According to DFT-LDA, ZnGa$_{3}$ (I4/mmm) has an atomic volume of 16.3 Å³/atom.

According to HISS, MgScRhSn (F-43m) has a lowest zone-center optical phonon frequency (negative if imaginary) of 26.11 cm-1.

According to r2SCAN meta-GGA, SrAuGe$_{3}$ (I4mm) has a lowest zone-center optical phonon frequency (negative if imaginary) of 73.12 cm-1.

According to DFT (PBEsol), HfAuZn$_{4}$ (P6/mmm) has a ρλ perpendicular to the c-axis of 13.63 10⁻¹⁶ Ω m², an out-of-plane (c-axis) ρλ product of 8.603 10⁻¹⁶ Ω m², an isotropic Poisson ratio (VRH) of 0.325, a longitudinal wave speed c$_{L}$ in a polycrystal of 4.095 km s⁻¹, a polycrystalline transverse sound velocity of 2.084 km s⁻¹ and a Debye temperature from elastic constants of 279.2 K.

At the DFT (PBEsol) level, Al4Sb3As (R-3m) (at 4.5 GPa) (remark: without LO-TO splitting) shows a highest-frequency Γ mode without LO–TO splitting of 302 cm-1.

At the DFT (PBEsol) level, GeSi4C (Cm) shows an atomic volume of 16.9 Å³/atom.

According to SevenNet-0 (machine-learned potential), YZn$_{2}$ (P$\bar{6}$2m) has a Voigt–Reuss–Hill shear modulus of 14.99 GPa, a modulus of elasticity (Hill average) of 41.79 GPa, an elastic constant C$_{11}$ of 81.63 GPa, an elastic constant C$_{12}$ of 54.44 GPa, an elastic constant C$_{13}$ of 60.74 GPa and an elastic constant C$_{33}$ of 74.92 GPa.

At the N12 level, Pb$_{3}$Sn$_{3}$S$_{4}$Se$_{2}$ (P3m1) (+2% uniaxial strain along [0001], other dimensions held) (remark: doubtful: the differences between the cells may be largely numerical noise or rounding; without LO-TO splitting) shows a highest-frequency Γ mode without LO–TO splitting of 230 cm-1.